Calculated properties

formula & symmetry & system & theory & cleavage energy E$_{cl}$ [J/m2] \\
\hline
BaBi$_{2}$O$_{4}$ & C2/m, #12 & free-standing 2D crystal, 2-layer stack & rVV10 & 0.5 \\
B$_{2}$NAs & C2, #5 & free-standing 2D crystal, 1-layer & r2SCAN+D3(BJ) & 0.1 \\
CuC$_{3}$NH$_{4}$I & P$\bar{1}$, #2 & free-standing 2D crystal, 1-layer & rVV10 & 0.3 \\
TiS$_{2}$ & P6$_{3}$mc, #186 & free-standing 2D crystal, 3-layer stack & HSE06+D3 & 0.3 \\
HfSnSe$_{4}$ & P2$_{1}$/m, #11 & free-standing 2D crystal, 2-layer stack & HSE06+D3 & 0.2 \\
Ga$_{6}$Te$_{4}$SeS & Cm, #8 & free-standing 2D crystal, 2-layer stack & MACE-MPA-0+D3(BJ) (machine-learned potential) & 0.3 \\
Hf$_{2}$SnS$_{4}$Se$_{2}$ & Cm, #8 & free-standing 2D crystal, 1-layer & PET-MAD-S 1.6+D3(BJ) (machine-learned potential) & 0.3 \\
HfSeH$_{2}$ & R$\bar{3}$m, #166 & free-standing 2D crystal, 1-layer & r2SCAN+D3(BJ) & 0.4 \\
Ta$_{2}$W$_{2}$MoS$_{10}$ & Cm, #8 & free-standing 2D crystal, 1-layer & r2SCAN+D3(BJ) & 0.5 \\
MoSeTe & P6$_{3}$mc, #186 & free-standing 2D crystal, 4-layer stack & r2SCAN+D3(BJ) & 0.6 \\
SbSeCl & R$\bar{3}$m, #166 & free-standing 2D crystal, 3-layer stack & r2SCAN+D3(BJ) & 0.3 \\
Pb$_{2}$CdO$_{2}$I$_{2}$ & C2/m, #12 & free-standing 2D crystal, 1-layer & r2SCAN+rVV10 & 0.4 \\
ordered MoS$_{0.5}$Te$_{1.5}$ & C2/m, #12 & free-standing 2D crystal, 1-layer & rVV10 & 0.4 \\
MgGeO$_{3}$ & P2$_{1}$/m, #11 & free-standing 2D crystal, 1-layer & r2SCAN+D3(BJ) & 0.5 \\
Nb$_{2}$RhS$_{6}$ & C2/m, #12 & free-standing 2D crystal, 1-layer & rVV10 & 0.5 \\
Hf$_{3}$ZrSeTe$_{7}$ & Cm, #8 & free-standing 2D crystal, 2-layer stack & r2SCAN+D3(BJ) & 0.4 \\
CaPb$_{2}$O$_{2}$Cl$_{2}$ & C2/m, #12 & free-standing 2D crystal, 2-layer stack & vdW-DF2 & 0.4 \\
PdCo$_{2}$Ta$_{4}$Se$_{12}$ & C2/m, #12 & free-standing 2D crystal, 1-layer & PET-OMat-S+D3(BJ) (machine-learned potential) & 0.5 \\
SbGaTe$_{3}$ & P2$_{1}$/m, #11 & free-standing 2D crystal, 1-layer & r2SCAN+D3(BJ) & 0.3 \\
MgSc2Br6 & C2/m & sheet, 1 layer & r2SCAN+D3(BJ) & 0.2 \\
Y2GeCl2 & R-3m & sheet, 3 layers & SevenNet-0+D3(BJ) (machine-learned potential) & 0.3 \\
InSbTe3 & Pnma & sheet, 2 layers & rVV10 & 0.4 \\
Ga2S2Te & R-3m & sheet, 1 layer & LDA & 0.2 \\
CoSBr & C2/m, #12 & free-standing 2D crystal, 1-layer & r2SCAN+rVV10 & 0.3 \\
SnAsTe$_{3}$ & R3m, #160 & free-standing 2D crystal, 1-layer & r2SCAN+rVV10 & 0.4 \\
Ag2CdP2S6 & C2/c & sheet, 2 layers & rVV10 & 0.4 \\
PdSe$_{6}$I$_{2}$ & P$\bar{1}$, #2 & free-standing 2D crystal, 3-layer stack & PET-OMat-S+D3(BJ) (machine-learned potential) & 0.5 \\
WMoS2Se2 & Pmc21 & sheet, 1 layer & rev-vdW-DF2 & 0.4 \\
InSb3S6 & Cmc21 & sheet, 1 layer & PET-OMat-S+D3(BJ) (machine-learned potential) & 0.6 \\
NbS$_{2}$Br$_{2}$ & C2/m, #12 & free-standing 2D crystal, 2-layer stack & HSE06+D3 & 0.2 \\
Hg4TeSO8 & P2 & sheet, 1 layer & rev-vdW-DF2 & 0.4 \\
Hf$_{2}$Sn$_{2}$PtSe$_{10}$ & Cm, #8 & free-standing 2D crystal, 1-layer & rVV10 & 0.4 \\